Computed values

## quartz (silicon(IV) oxide) [P3221, no. 154], defect pair of a F atom occupying an O lattice site and a F atom occupying an O lattice site, charge -1, spin 1/2, about C1 symmetry, nucleus: O with 2 Si at 1.59 to 1.68 Å, 3.71 Å from the atom with the most spin
DD-PBE0 on HSE06 geometries results
remark: this charge is never the stable one
¹⁷O isotropic hyperfine coupling constant: -48.5 MHz
A_dip(¹⁷O) (A∥ = A_iso + 2A_dip): -8.17 MHz
C_Q(¹⁷O): -4.87 MHz
Voronoi spin population of the atom: 0.055 electrons

## monoclinic hafnium(IV) oxide, missing O atom, charge -1, spin 1/2, on the O site with 4 Hf at a mean 2.20 Å, about C1 symmetry, nucleus: O with 3 Hf at 2.04 to 2.12 Å, 5.14 Å from the atom with the most spin
PBEsol on HSE06 geometries results
¹⁷O isotropic hyperfine coupling constant: -5.46 MHz
A_dip(¹⁷O) (A∥ = A_iso + 2A_dip): -0.58 MHz
C_Q(¹⁷O): -0.79 MHz
Voronoi spin population of the atom: 0.005 electrons

## indium gallium zinc oxide [P2/m, no. 10], defect pair of an O interstitial and a Hf atom occupying an In lattice site, Ga and Zn ordered in rows, charge +2, spin 1/2, on the In site with 6 O at a mean 2.19 Å, about Cs symmetry, nucleus: O with 1 Zn at 2.03 Å, 1 Hf at 2.17 Å and 2 In at 2.17 to 2.19 Å, 2.67 Å from the atom with the most spin, mean of 2 alike
r²SCAN on HSE06 geometries results
remark: in a test radical the isotropic part was over 25% off the all-electron value
¹⁷O isotropic hyperfine coupling constant: -5.39 MHz
A_dip(¹⁷O) (A∥ = A_iso + 2A_dip): -4.11 MHz

## hexagonal germanium(IV) oxide, defect pair of a missing O atom and a missing O atom, charge +1, spin 1/2, about C1 symmetry, nucleus: O with 2 Ge at 1.73 to 1.76 Å, 3.47 Å from the atom with the most spin
DD-PBE0 on HSE06 geometries results
remark: this charge is never the stable one
¹⁷O isotropic hyperfine coupling constant: -27.6 MHz
A_dip(¹⁷O) (A∥ = A_iso + 2A_dip): -7.41 MHz
C_Q(¹⁷O): -7.37 MHz
Voronoi spin population of the atom: 0.043 electrons

## wurtzite zinc monoxide, defect pair of a N atom occupying an O lattice site and a Cu atom occupying a Zn lattice site, charge 0, spin 1, about C1 symmetry, nucleus: O with 3 Zn at 1.97 to 1.98 Å and 1 Cu at 1.98 Å, 1.98 Å from the atom with the most spin
DD-PBE0 on HSE06 geometries results
¹⁷O isotropic hyperfine coupling constant: -11.6 MHz
A_dip(¹⁷O) (A∥ = A_iso + 2A_dip): -5.97 MHz
C_Q(¹⁷O): -0.74 MHz
Voronoi spin population of the atom: 0.080 electrons

## α-aluminum(III) oxide, defect pair of a missing O atom and a Si atom occupying an Al lattice site, charge -2, spin 1/2, about C1 symmetry, nucleus: O with 4 Al at 1.85 to 1.97 Å, 2.96 Å from the atom with the most spin
PBEsol on HSE06 geometries results
¹⁷O isotropic hyperfine coupling constant: -34.8 MHz
A_dip(¹⁷O) (A∥ = A_iso + 2A_dip): -3.17 MHz
C_Q(¹⁷O): 1.77 MHz
Voronoi spin population of the atom: 0.034 electrons

## beta-gallium sesquioxide [C2/m, no. 12], defect pair of a N atom occupying an O lattice site and a N atom occupying an O lattice site, charge -1, spin 1/2, on the O site with 3 Ga at a mean 1.87 Å and the O site with 3 Ga at a mean 1.87 Å, about C2h symmetry, nucleus: O with 3 Ga at 1.84 to 1.95 Å, 3.15 Å from the atom with the most spin, mean of 2 alike
r²SCAN on HSE06 geometries results
remark: this charge is never the stable one; in a test radical the isotropic part was over 25% off the all-electron value
¹⁷O isotropic hyperfine coupling constant: -2.30 MHz
A_dip(¹⁷O) (A∥ = A_iso + 2A_dip): -1.82 MHz

## baddeleyite (zirconium(IV) oxide), Ti atom occupying a Zr lattice site, charge +2, spin 1, about C1 symmetry, nucleus: O with 1 Ti at 1.89 Å and 2 Zr at 2.21 to 2.41 Å, 2.54 Å from the atom with the most spin
HSE results
remark: a lower, rearranged state exists
¹⁷O isotropic hyperfine coupling constant: -25.4 MHz
A_dip(¹⁷O) (A∥ = A_iso + 2A_dip): -12.4 MHz
C_Q(¹⁷O): -2.69 MHz
η: 0.82
Voronoi spin population of the atom: 0.285 electrons
PAW-sphere s spin population of the atom: 0.008 electrons